Calculated properties

Within r²SCAN, MgZn2CrN4 in Pmn21 (at 300 K) is found to have a phononic part of the thermal conductivity of 25 W/m·K, a monoisotopic lattice thermal conductivity of 26 W/m·K, a lattice thermal conductivity κ_L for 100 nm grains of 8.8 W/m·K, a thermal diffusivity α (lattice only) of 9.7 mm²/s, an isochoric volumetric heat capacity of 2.60 MJ/(m³ K) and a heat-capacity-weighted anharmonic phonon linewidth as a percentage of frequency of 1.2.